compound; space group; system; theory; remark; result
BeZnSi2As4; I-4, No. 82; V_Be; r2SCAN with HSE06 band edges; -; "transition level above valence band (0/-1) 0.22 eV; transition level below conduction band (0/-1) 1.54 eV; transition level above valence band (-1/-2) 0.52 eV; transition level below conduction band (-1/-2) 1.25 eV"
aluminum tetraoxycarbide (Al4CO4); Cmc21, No. 36; Mg_Al, under growth conditions most conducive to the defect, on the 4a site at (0, 0.06, 0); r2SCAN with HSE06 band edges; further charges may be stable; formation energy with Fermi level in mid gap 2.60 eV
aluminum tantalate (AlTaO4); I41md, No. 109; Ta_i; HSE; -; "transition level above valence band (+5/+4) 3.20 eV; transition level below conduction band (+5/+4) 1.07 eV; transition level above valence band (+2/+1) 3.54 eV; transition level below conduction band (+2/+1) 0.74 eV; transition level above valence band (+1/0) 3.92 eV; transition level below conduction band (+1/0) 0.35 eV"
(101) Rb2PdH4 surface; P42/mnm, No. 136; terminated by Rb over 2 H; r²SCAN; -; outer atoms move out from slab middle (Rb) -0.07 Å
ScAl3N4; Cm; (11-1) surface, ending in Al2N2 over ScAlN2 and, on the other side, ending in ScAlN2 over Al2N2; r²SCAN; -; "mean surface energy 1.86 J/m²; filled surface states above valence top 0.67 eV; empty surface states below conduction bottom 1.54 eV; mean tensile surface stress averaged over directions -0.6 N/m"
(01-12) rhombohedral yttrium oxyfluoride surface; R-3m, No. 166; terminated by OF over Y, from the bulk band edges; HSE; -; electron affinity 0.92 eV
β-gallium oxide; -; C_i migration, neutral; RPA+ on HSE06's orbitals; this method missed its lab check; migration barrier (along [0 1 0]) 1.85 eV
(021) ZrSe5 surface; Cmcm, No. 63; terminated by a half-occupied layer of Se over Se; r2SCAN+rVV10; -; tensile surface stress averaged over directions 0.3 N/m
SrPtSi; P213; (111) surface, ending in 3 Si over Pt; r²SCAN; -; work function 4.35 eV
YF3; Pnma; Sn migration by the interstitial mechanism, orthorhombic, charge 0; HSE; -; migration barrier (along [0 1 0]) 0.82 eV
Sr3Ga2P4; C2/c, No. 15; Li_Sr, 4e (0, 0.1, 0.25); HSE; -; "transition level above valence band (+1/-1) 0.35 eV; transition level below conduction band (+1/-1) 1.43 eV"
(10-10) AlZr4N3 surface; P63/mmc, No. 194; terminated by Al (out of AlZr2N2) over 2 Zr (out of Zr4N2), 2 N (out of AlZr2N2), AlZr2 (out of AlZr2N2), Zr2N2 (out of Zr4N2), Zr2N2 (out of AlZr2N2) and AlZr2N2; r²SCAN; -; surface energy 1.78 J/m²
Cu3TeS3Cl; R3m; (11-20) surface, ending in Cu over 2 S; r²SCAN; -; work function 5.56 eV
(001) Ta2Au surface; P42/mnm, No. 136; terminated by a half-occupied layer of Ta over Ta6Au5; r²SCAN; -; work function 4.27 eV
(001) monoclinic lithium metatitanate surface; -; terminated by a half-occupied layer of Li over 3 O, from the bulk band edges; HSE; -; ionization potential 5.03 eV
LaHPo; P-6m2, No. 187; Cu_i; r2SCAN with HSE06 band edges; -; "transition level above valence band (+2/+1) 0.18 eV; transition level below conduction band (+2/+1) 2.05 eV; transition level above valence band (+1/0) 2.22 eV; transition level below conduction band (+1/0) 0.02 eV"